Compound, Space group, Functional, Shortest Si nearest-neighbour distance [angstrom], Longest Si bond length in the first coordination shell [angstrom]
SiSn, Cm, GGA-PBEsol, 2.406, 2.690
edgarbaileyite (Hg6Si2O7), -, PBE+D3(BJ), 1.629, 1.659
HfWTi2Si4, "Pm, No. 6", GGA-PBEsol, 2.395, 2.811
HfTi3Si4, "P21/m, No. 11", GGA-PBE, 2.385, 2.858
SiGe, "P2/c, No. 13", GGA-PBE, 2.476, 2.773
GeSi2N4, "Pm, No. 6", GGA-PBEsol, 1.723, 1.763
Ge3Si5, Cm, r²SCAN, 2.324, 2.470
jadeite (NaAlSi2O6), -, r²SCAN, 1.596, 1.641
Ti4Si3Ge, "P2/m, No. 10", GGA-PBEsol, 2.577, 2.981
Zr2Ti2Si3Ge, "Pm, No. 6", GGA-PBE, 2.430, 2.953
carborundum, "Cm, No. 8", GGA-PBE, 1.848, 2.003
IrCoGeSi, P21, GGA-PBE, 2.406, 3.084